First-principles data

compound  symmetry  functional  theoretical bandgap energy [eV]
Mg3Hg3Se5S  Cm  GLLB-SC  1.06